the gas-phase reaction ScCl2Br → ScCl2 + Br was studied in r2SCAN-D4//PBE0-D3(BJ) (remark: not checked against measurements), where its bond-breaking enthalpy at 298 K equals 438.2 kJ mol⁻¹.

the gas-phase reaction GeCl4(C2H4) → GeCl4 + C2H4 was studied in PBE0-D3(BJ) (remark: not checked against measurements; a ligand is only loosely held), where its bond-breaking enthalpy at 298 K equals 5.8 kJ mol⁻¹ and its ΔS of reaction at T = 298 K and p = 1 bar equals 100 J/(mol K).

Within ωB97M(2)//PBE0-D3(BJ), the gas-phase reaction SnCl3(NHEt) → SnCl3 + NHEt (remark: not checked against measurements) is found to have a bond-breaking enthalpy at 298 K of 283.3 kJ mol⁻¹.

the gas-phase reaction InMe2(SiCl3) → InMe2 + SiCl3 was studied in PBE0-D3(BJ) (remark: not checked against measurements), where its bond-breaking enthalpy at 298 K equals 263.8 kJ mol⁻¹ and its ΔS of reaction at T = 298 K and p = 1 bar equals 159 J/(mol K).

Within ωB97M(2)//PBE0-D3(BJ), the gas-phase reaction AlH2(SMe) → AlH2 + SMe (remark: not checked against measurements) is found to have a bond-breaking enthalpy at 298 K of 382.3 kJ mol⁻¹.

Within r2SCAN-D4//PBE0-D3(BJ), the gas-phase reaction Si(OiPr)4 → Si(OiPr)3 + OiPr (remark: not checked against measurements) is found to have a bond-breaking enthalpy at 298 K of 496.7 kJ mol⁻¹.

the gas-phase reaction AuMe3(C2Me2) → AuMe3 + butyne (C2Me2: 2-butyne, butyne: 2-butyne) was studied in ωB97M(2)//PBE0-D3(BJ) (remark: this method missed its lab check), where its bond-breaking enthalpy at 298 K equals 93.6 kJ mol⁻¹.

Within CCSD(T)//PBE0-D3(BJ), the gas-phase reaction TiH4 → TiH3 + H (remark: not checked against measurements) is found to have a bond-breaking enthalpy at 298 K of 235.5 kJ mol⁻¹.

Within ωB97M(2)//PBE0-D3(BJ), the gas-phase reaction GaMe(OMe)2 → Ga(OMe)2 + Me (remark: not checked against measurements) is found to have a bond-breaking enthalpy at 298 K of 325.5 kJ mol⁻¹.

the gas-phase reaction WF6(OMe2) → WF6 + Me2O was studied in ωB97M-V//PBE0-D3(BJ) (remark: this method missed its lab check; a ligand is only loosely held), where its bond-breaking enthalpy at 298 K equals 8.9 kJ mol⁻¹, its reaction Gibbs energy, ΔrG, at T = 298 K and p = 1 bar equals -25 kJ mol⁻¹, its reaction Gibbs energy, ΔrG, at T = 500 K and p = 1 bar equals -52 kJ mol⁻¹ and its reaction Gibbs energy, ΔrG, at T = 700 K and p = 1 bar equals -80 kJ mol⁻¹.

the gas-phase reaction ScCp2Cl → ScCp2 + Cl was studied in r2SCAN-D4//PBE0-D3(BJ) (remark: not checked against measurements), where its bond-breaking enthalpy at 298 K equals 491.7 kJ mol⁻¹.

the gas-phase reaction Te(CF3)2 → Te(CF3) + CF3 was studied in r2SCAN-D4//PBE0-D3(BJ) (remark: spin-orbit coupling is treated only roughly), where its bond-breaking enthalpy at 298 K equals 196.7 kJ mol⁻¹.

Within ωB97M-V//PBE0-D3(BJ), the gas-phase reaction AuCl(NH3) → AuCl + NH3 (remark: this method missed its lab check) is found to have a bond-breaking enthalpy at 298 K of 182.2 kJ mol⁻¹, a reaction Gibbs energy, ΔrG, at T = 298 K and p = 1 bar of 139 kJ mol⁻¹, a reaction Gibbs energy, ΔrG, at T = 500 K and p = 1 bar of 110 kJ mol⁻¹ and a reaction Gibbs energy, ΔrG, at T = 700 K and p = 1 bar of 81 kJ mol⁻¹.

Within PBE0-D3(BJ), the gas-phase reaction SiH3(nBu) → SiH3 + nBu is found to have a bond-breaking enthalpy at 298 K of 340.9 kJ mol⁻¹ and a ΔS of reaction at T = 298 K and p = 1 bar of 178 J/(mol K).

the gas-phase reaction As(hmds)3 → As(hmds)2 + hmds (hmds: bis(trimethylsilyl)amido) was studied in r2SCAN-D4//PBE0-D3(BJ) (remark: not checked against measurements), where its bond-breaking enthalpy at 298 K equals 208.9 kJ mol⁻¹.

the gas-phase reaction HfCl3(NiPr2) → HfCl3 + NiPr2 was studied in CCSD(T)//PBE0-D3(BJ) (remark: not checked against measurements), where its bond-breaking enthalpy at 298 K equals 417.7 kJ mol⁻¹.

the gas-phase reaction LaCp2(NMe2) → LaCp2 + NMe2 was studied in ωB97M-V//PBE0-D3(BJ) (remark: not checked against measurements), where its bond-breaking enthalpy at 298 K equals 345.4 kJ mol⁻¹, its reaction Gibbs energy, ΔrG, at T = 298 K and p = 1 bar equals 295 kJ mol⁻¹, its reaction Gibbs energy, ΔrG, at T = 500 K and p = 1 bar equals 259 kJ mol⁻¹ and its reaction Gibbs energy, ΔrG, at T = 700 K and p = 1 bar equals 224 kJ mol⁻¹.

Within r2SCAN-D4//PBE0-D3(BJ), the gas-phase reaction WCl5Br → WCl5 + Br (remark: spin-orbit coupling is treated only roughly) is found to have a bond-breaking enthalpy at 298 K of 174.7 kJ mol⁻¹.

the gas-phase reaction TiBr → Ti + Br was studied in CCSD(T)//PBE0-D3(BJ) (remark: a ground state's spin is unsure), where its bond-breaking enthalpy at 298 K equals 348.0 kJ mol⁻¹.

Within PBE0-D3(BJ), the gas-phase reaction NbCl5(SMe2) → NbCl5 + Me2S (remark: not checked against measurements) is found to have a bond-breaking enthalpy at 298 K of 85.7 kJ mol⁻¹ and a ΔS of reaction at T = 298 K and p = 1 bar of 162 J/(mol K).

Within CCSD(T)//PBE0-D3(BJ), the gas-phase reaction Ti(NMe2)4(NH2Me) → Ti(NMe2)4 + MeNH2 (remark: not checked against measurements) is found to have a bond-breaking enthalpy at 298 K of 28.5 kJ mol⁻¹.

the gas-phase reaction SeH(NHMe) → SeH + NHMe was studied in PBE0-D3(BJ) (remark: not checked against measurements), where its bond-breaking enthalpy at 298 K equals 214.5 kJ mol⁻¹ and its ΔS of reaction at T = 298 K and p = 1 bar equals 152 J/(mol K).

Within r2SCAN-D4//PBE0-D3(BJ), the gas-phase reaction SiHMe(OEt)2 → SiMe(OEt)2 + H is found to have a bond-breaking enthalpy at 298 K of 379.5 kJ mol⁻¹.

the gas-phase reaction TaH5 → TaH4 + H was studied in PBE0-D3(BJ) (remark: not checked against measurements), where its bond-breaking enthalpy at 298 K equals 255.8 kJ mol⁻¹ and its ΔS of reaction at T = 298 K and p = 1 bar equals 105 J/(mol K).

Within ωB97M-V//PBE0-D3(BJ), the gas-phase reaction GeMe3(O2CH) → GeMe3 + O2CH (remark: not checked against measurements) is found to have a bond-breaking enthalpy at 298 K of 445.8 kJ mol⁻¹, a reaction Gibbs energy, ΔrG, at T = 298 K and p = 1 bar of 394 kJ mol⁻¹, a reaction Gibbs energy, ΔrG, at T = 500 K and p = 1 bar of 357 kJ mol⁻¹ and a reaction Gibbs energy, ΔrG, at T = 700 K and p = 1 bar of 321 kJ mol⁻¹.

Within r2SCAN-D4//PBE0-D3(BJ), the gas-phase reaction ZnH(SiH3) → Zn(SiH3) + H is found to have a bond-breaking enthalpy at 298 K of 312.0 kJ mol⁻¹.

the gas-phase reaction TiCl3(SMe) → TiCl3 + SMe was studied in PBE0-D3(BJ) (remark: not checked against measurements), where its bond-breaking enthalpy at 298 K equals 252.3 kJ mol⁻¹ and its ΔS of reaction at T = 298 K and p = 1 bar equals 143 J/(mol K).

the gas-phase reaction SnF4 → SnF3 + F was studied in ωB97M(2)//PBE0-D3(BJ), where its bond-breaking enthalpy at 298 K equals 446.4 kJ mol⁻¹.

the gas-phase reaction YCp2(iPr) → YCp2 + iPr was studied in CCSD(T)//PBE0-D3(BJ) (remark: not checked against measurements; the program warned about an electronic state), where its bond-breaking enthalpy at 298 K equals 261.7 kJ mol⁻¹.

the gas-phase reaction PH2(OSiMe3) → PH2 + OSiMe3 was studied in ωB97M(2)//PBE0-D3(BJ) (remark: not checked against measurements), where its bond-breaking enthalpy at 298 K equals 391.5 kJ mol⁻¹.

the gas-phase reaction SiH3(NHtBu) → SiH3 + NHtBu was studied in PBE0-D3(BJ) (remark: not checked against measurements), where its bond-breaking enthalpy at 298 K equals 384.0 kJ mol⁻¹ and its ΔS of reaction at T = 298 K and p = 1 bar equals 170 J/(mol K).

the gas-phase reaction NbCl4(NEtMe) → NbCl4 + NEtMe was studied in CCSD(T)//PBE0-D3(BJ) (remark: not checked against measurements), where its bond-breaking enthalpy at 298 K equals 257.8 kJ mol⁻¹.